Simulation summary

formula	space group	experiment	theory	remark	result
Ge/Si0.6875Ge0.3125 on Si0.03125Ge0.96875(110)	-	-	HSE06 + spin-orbit coupling	-	Ec(Si0.6875Ge0.3125) - Ec(Ge) -0.266 eV; Ev(Ge) - Ev(Si0.6875Ge0.3125) 0.418 eV; calculated band gap Eg of Ge 0.710 eV; calculated band gap Eg of Si0.6875Ge0.3125 0.863 eV
a-Al0.9La0.1O1.5/GaN gate stack	-	-	dielectric-dependent PBE0	a learned potential made the glass	calculated Eg (insulator) 7.06 eV
Fm-3m Pd(111) on P-3m1 La2O2Se(0001)	-	-	r2SCAN+rVV10	this method failed a lab check: work of separation	work per unit area to separate the interface into two free surfaces 1.43 J m-2
orthorhombic Gd3NbO7(100)/cubic GaSb(110)	-	-	r2SCAN+rVV10	-	work per unit area to separate the interface into two free surfaces 0.984 J m-2; shortest interatomic distance across the interface 1.85 Å; interfacial dipole -2.02 eV
bcc Mo(110)/fcc Pd(110)	-	-	r2SCAN+rVV10	-	work per unit area to separate the interface into two free surfaces 4.80 J m-2; shortest interatomic distance across the interface 2.53 Å; ΔΦ (Mo relative to Pd) -0.230 eV
cubic LaS(100)/α-SeO2(100)	-	-	r2SCAN+rVV10	this method failed a lab check: work of separation	work per unit area to separate the interface into two free surfaces 1.98 J m-2
I4/m Ti5Te4(110) on I41/amd HfSiO4(110)	-	-	r2SCAN+rVV10	this method failed a lab check: work of separation	work per unit area to separate the interface into two free surfaces 0.411 J m-2
monoclinic TiS3(001)/cubic NaBr(110)	-	-	r2SCAN+rVV10	-	work per unit area to separate the interface into two free surfaces 0.260 J m-2; shortest interatomic distance across the interface 3.09 Å; interfacial dipole -0.0693 eV
Fm-3m Au(111) on P41212 MgAs4(101)	-	-	r2SCAN+rVV10	this method failed a lab check: work of separation	work per unit area to separate the interface into two free surfaces 1.21 J m-2
R-3m KTbS2(0001) on P63/mmc WS2(0001)	-	-	r2SCAN+rVV10	-	work per unit area to separate the interface into two free surfaces 0.231 J m-2; shortest interatomic distance across the interface 3.17 Å; interfacial dipole -1.77 eV
1T-PdTe2(0001)/tetragonal PtS(101)	-	-	r2SCAN+rVV10	this method failed a lab check: work of separation	work per unit area to separate the interface into two free surfaces 0.839 J m-2
tetragonal Ba4As2O(001) covered by cubic YZn(100)	-	-	r2SCAN+rVV10 with HSE06 band edges	this method failed a lab check: a barrier's change between two metals on one substrate	ΦBn 0.667 eV; ΦBp 0.466 eV
tetragonal Zr2Si(101)/tetragonal Y2BiO2(103)	-	-	r2SCAN+rVV10	-	work per unit area to separate the interface into two free surfaces 1.88 J m-2; shortest interatomic distance across the interface 1.90 Å; ΔΦ (Zr2Si relative to Y2BiO2) -0.378 eV
tetragonal thallium indium selenide	I4/mcm	band gap 1.2 eV (indirect)	DFT (r2SCAN)	-	calculated band gap 1.04 eV
cubic ZnSe2(110) covered by L12 VIr3(110)	-	-	r2SCAN+rVV10 with HSE06 band edges	this method failed a lab check: a barrier's change between two metals on one substrate	ΦBn 1.47 eV; ΦBp 0.180 eV
cubic TaN(100)/hexagonal CdS(11-20)	-	-	r2SCAN+rVV10	this method failed a lab check: work of separation	work per unit area to separate the interface into two free surfaces 1.02 J m-2